PBEsol run on ceria (CeO2) [Fm-3m], C dopant on an O site (C_O), dopant: C, 3.85% (remark: doubtful) finished: maximum local spin moment = 1.024 μ_B
r2SCAN run on Ge9C [Cm], neutral H interstitial (H_i), 30-atom host supercell finished: DOS near EF (about ±0.4 eV) = 0.110 states/eV per atom
BEEF-vdW run on NiAs-type MgSe (11-20) surface [P63/mmc], thickness t = 11.5 Å finished: E_vac − E_CBM = 4.0 eV
HSE06 run on ordered Hf0.25Zr0.75IrSb [P-42m] finished: theoretical energy gap = 0.0 eV